Computed values

bare NiSi(010), in the setting Pnma, whose b is the shortest axis versus amorphous SiO2 with 4.1 OH per nm², initial uptake of tricarbonyl(trimethylenemethane)ruthenium after the inhibitor (dimethylamino)trimethylsilane (100 Pa; a layer with a one-molecule gap in each cell wherever it stays, which leaves NiSi(010) with none), precursor at 10 Pa
functional: transition-state theory on r²SCAN+rVV10 (no better than guessing on published processes)
remark: this method missed its lab check on sticking probabilities; first steps on ideal surfaces, not a film's selectivity; one patch of a glass that a learned potential made; the reference surface relaxed to a lower form; the slab has a lower form; this approach missed its lab check on selectivity; uptake on NiSi(010) may be too high; uptake on SiO2 is rough
log10 of the uptake rate on NiSi(010) over that on SiO2 (150 °C): 18.1